Relaxed structures from a DFT study of O2 adsorbed on bare amorphous Al2O3

They can include metastable forms and reference structures, such as a clean host or a free molecule. Learned potentials proposed many of the starting structures, and made any amorphous part.

A slab (Al36H6O59, net moment 2 μB), relaxed in r2SCAN+rVV10 with the first 52 atoms held:
101
Lattice="10.3634 0 0 -0.0736 10.699 0 0 0 27" pbc="T T F"
H 0.559 4.656 5
H 9.607 0.713 5.199
H 5.632 10.403 5.731
O 0.467 5.129 5.829
O 9.748 10.666 5.761
H 9.216 6.821 6.071
O 5.081 10.394 6.52
H 5.85 3.325 6.611
H 1.074 0.032 6.696
O 8.667 6.339 6.703
O 9.895 2.857 6.856
O 7.309 9.059 6.923
O 7.394 1.112 7.008
O 5.21 2.731 7.013
O 2.407 3.369 7.13
Al 9.449 4.684 7.081
Al 1.776 5.05 7.104
O 2.843 6.349 7.106
Al 8.641 10.293 7.097
O 1.708 0.529 7.281
Al 1.059 2.227 7.485
Al 5.694 1.061 7.626
O 7.882 4.029 7.639
O 9.609 8.793 7.656
Al 8.473 2.212 7.85
Al 5.698 9.097 7.78
Al 8.071 7.673 7.858
O 3.776 9.044 8.201
Al 3.864 3.176 8.336
O 0.419 4.942 8.326
O 9.387 0.712 8.424
Al 3.141 7.388 8.432
O 4.031 1.361 8.509
O 6.329 7.542 8.528
Al 2.936 10.63 8.5
O 5.972 10.427 8.972
Al 6.879 4.149 9.114
O 0.801 2.328 9.245
O 5.134 4.168 9.174
Al 10.305 8.272 9.16
O 1.593 7.613 9.329
O 9.011 7.104 9.36
O 7.605 2.534 9.503
O 2.728 4.054 9.619
Al 0.226 0.58 9.739
O 4.096 6.629 9.674
Al 0.954 4.024 9.782
O 1.936 10.629 9.955
O 7.274 5.504 10.122
Al 5.875 6.843 10.183
O 9.971 9.604 10.252
Al 4.009 4.947 10.604
Al 5.89 10.109 10.679
Al 8.941 6.033 10.776
Al 8.097 1.83 10.997
O 10.142 4.616 10.996
Al 1.835 7.179 11.054
O 6.295 8.393 11.147
O 9.78 1.366 11.178
O 7.254 0.366 11.474
O 0.111 7.35 11.512
O 4.399 10.536 11.548
O 2.457 5.628 11.618
O 5.208 5.949 11.647
O 4.57 3.483 11.706
Al 2.527 10.354 11.696
O 2.546 8.512 11.943
Al 10.089 9.029 11.921
O 2.344 1.485 12.223
O 7.582 2.797 12.416
Al 0.594 1.371 12.527
O 8.524 5.833 12.499
O 0.768 10.31 12.555
Al 3.494 2.627 12.834
Al 6.906 8.339 12.826
O 8.545 9.054 12.782
Al 5.923 3.268 12.852
Al 9.882 4.635 12.879
Al 7.793 10.627 13.138
O 0.003 2.881 13.189
Al 4.85 0.043 13.329
Al 2.389 5.38 13.384
Al 5.123 6.055 13.368
O 5 1.806 13.517
O 6.277 9.861 13.592
O 0.704 5.585 13.795
Al 2.697 8.367 13.766
Al 8.733 2.63 13.874
O 2.949 3.862 13.862
O 6.086 4.653 13.925
O 3.528 6.697 13.9
O 6.444 7.082 13.864
O 3.424 9.921 13.954
Al 7.722 5.736 14.144
O 8.688 0.967 14.175
O 8.701 4.239 14.419
O 1.19 8.14 14.559
Al 0.035 6.932 14.735
O 8.768 6.808 15.091
O 0.713 6.03 16.651
O 0.572 4.857 16.905

A slab (Al36H6O59, net moment 2 μB), relaxed in r2SCAN+rVV10 with the first 52 atoms held:
101
Lattice="10.3634 0 0 -0.0736 10.699 0 0 0 27" pbc="T T F"
H 0.559 4.656 5
H 9.607 0.713 5.199
H 5.632 10.403 5.731
O 0.467 5.129 5.829
O 9.748 10.666 5.761
H 9.216 6.821 6.071
O 5.081 10.394 6.52
H 5.85 3.325 6.611
H 1.074 0.032 6.696
O 8.667 6.339 6.703
O 9.895 2.857 6.856
O 7.309 9.059 6.923
O 7.394 1.112 7.008
O 5.21 2.731 7.013
O 2.407 3.369 7.13
Al 9.449 4.684 7.081
Al 1.776 5.05 7.104
O 2.843 6.349 7.106
Al 8.641 10.293 7.097
O 1.708 0.529 7.281
Al 1.059 2.227 7.485
Al 5.694 1.061 7.626
O 7.882 4.029 7.639
O 9.609 8.793 7.656
Al 8.473 2.212 7.85
Al 5.698 9.097 7.78
Al 8.071 7.673 7.858
O 3.776 9.044 8.201
Al 3.864 3.176 8.336
O 0.419 4.942 8.326
O 9.387 0.712 8.424
Al 3.141 7.388 8.432
O 4.031 1.361 8.509
O 6.329 7.542 8.528
Al 2.936 10.63 8.5
O 5.972 10.427 8.972
Al 6.879 4.149 9.114
O 0.801 2.328 9.245
O 5.134 4.168 9.174
Al 10.305 8.272 9.16
O 1.593 7.613 9.329
O 9.011 7.104 9.36
O 7.605 2.534 9.503
O 2.728 4.054 9.619
Al 0.226 0.58 9.739
O 4.096 6.629 9.674
Al 0.954 4.024 9.782
O 1.936 10.629 9.955
O 7.274 5.504 10.122
Al 5.875 6.843 10.183
O 9.971 9.604 10.252
Al 4.009 4.947 10.604
Al 5.89 10.109 10.679
Al 8.941 6.033 10.776
Al 8.097 1.83 10.997
O 10.142 4.616 10.997
Al 1.835 7.179 11.054
O 6.294 8.393 11.147
O 9.78 1.367 11.179
O 7.254 0.366 11.474
O 0.111 7.351 11.512
O 4.399 10.536 11.549
O 2.457 5.628 11.618
O 5.208 5.949 11.647
O 4.57 3.483 11.706
Al 2.527 10.353 11.696
O 2.546 8.512 11.944
Al 10.088 9.029 11.921
O 2.344 1.485 12.223
O 7.582 2.798 12.416
Al 0.594 1.371 12.527
O 8.524 5.832 12.499
O 0.768 10.31 12.555
Al 3.495 2.627 12.833
Al 6.906 8.339 12.826
O 8.545 9.054 12.782
Al 5.923 3.268 12.852
Al 9.882 4.635 12.879
Al 7.793 10.627 13.139
O 0.002 2.881 13.189
Al 4.85 0.042 13.33
Al 2.389 5.38 13.384
Al 5.123 6.055 13.368
O 5 1.806 13.517
O 6.277 9.86 13.592
O 0.704 5.585 13.796
Al 2.697 8.367 13.766
Al 8.732 2.63 13.874
O 2.949 3.862 13.862
O 6.086 4.653 13.925
O 3.528 6.697 13.9
O 6.443 7.081 13.864
O 3.424 9.921 13.955
Al 7.722 5.736 14.144
O 8.686 0.967 14.176
O 8.701 4.239 14.42
O 1.19 8.14 14.56
Al 0.035 6.932 14.734
O 8.768 6.808 15.091
O 0.713 6.03 16.654
O 0.561 4.86 16.916

A slab (Al36H6O59, net moment 2 μB), relaxed in r2SCAN+rVV10 with the first 52 atoms held:
101
Lattice="10.3634 0 0 -0.0736 10.699 0 0 0 27" pbc="T T F"
H 0.559 4.656 5
H 9.607 0.713 5.199
H 5.632 10.403 5.731
O 0.467 5.129 5.829
O 9.748 10.666 5.761
H 9.216 6.821 6.071
O 5.081 10.394 6.52
H 5.85 3.325 6.611
H 1.074 0.032 6.696
O 8.667 6.339 6.703
O 9.895 2.857 6.856
O 7.309 9.059 6.923
O 7.394 1.112 7.008
O 5.21 2.731 7.013
O 2.407 3.369 7.13
Al 9.449 4.684 7.081
Al 1.776 5.05 7.104
O 2.843 6.349 7.106
Al 8.641 10.293 7.097
O 1.708 0.529 7.281
Al 1.059 2.227 7.485
Al 5.694 1.061 7.626
O 7.882 4.029 7.639
O 9.609 8.793 7.656
Al 8.473 2.212 7.85
Al 5.698 9.097 7.78
Al 8.071 7.673 7.858
O 3.776 9.044 8.201
Al 3.864 3.176 8.336
O 0.419 4.942 8.326
O 9.387 0.712 8.424
Al 3.141 7.388 8.432
O 4.031 1.361 8.509
O 6.329 7.542 8.528
Al 2.936 10.63 8.5
O 5.972 10.427 8.972
Al 6.879 4.149 9.114
O 0.801 2.328 9.245
O 5.134 4.168 9.174
Al 10.305 8.272 9.16
O 1.593 7.613 9.329
O 9.011 7.104 9.36
O 7.605 2.534 9.503
O 2.728 4.054 9.619
Al 0.226 0.58 9.739
O 4.096 6.629 9.674
Al 0.954 4.024 9.782
O 1.936 10.629 9.955
O 7.274 5.504 10.122
Al 5.875 6.843 10.183
O 9.971 9.604 10.252
Al 4.009 4.947 10.604
Al 5.896 10.107 10.678
Al 8.937 6.03 10.776
Al 8.098 1.827 10.996
O 10.136 4.615 10.998
Al 1.84 7.181 11.054
O 6.301 8.391 11.146
O 9.782 1.368 11.177
O 7.263 0.359 11.475
O 0.118 7.358 11.53
O 4.408 10.543 11.539
O 2.453 5.628 11.618
O 5.207 5.951 11.646
O 4.575 3.485 11.701
Al 2.536 10.357 11.702
O 2.557 8.514 11.935
Al 10.091 9.041 11.918
O 2.348 1.493 12.213
O 7.584 2.793 12.413
Al 0.601 1.376 12.521
O 8.527 5.847 12.503
O 0.771 10.316 12.553
Al 3.498 2.632 12.829
Al 5.926 3.269 12.849
Al 6.906 8.333 12.827
O 8.55 9.049 12.792
Al 9.871 4.623 12.883
Al 7.791 10.622 13.144
O 0 2.874 13.193
Al 4.853 0.05 13.319
Al 2.382 5.383 13.388
Al 5.116 6.054 13.367
O 5.003 1.809 13.513
O 6.272 9.856 13.588
O 0.694 5.585 13.794
Al 2.702 8.374 13.758
Al 8.73 2.621 13.88
O 2.952 3.867 13.855
O 6.082 4.653 13.923
O 3.522 6.703 13.892
O 6.436 7.081 13.867
O 3.404 9.945 13.918
O 8.675 0.962 14.187
Al 7.712 5.731 14.151
O 8.69 4.235 14.403
O 1.177 8.153 14.525
Al -0.022 6.986 14.592
O 8.763 6.804 15.094
O 3.717 8.231 16.547
O 3.299 7.26 17.126
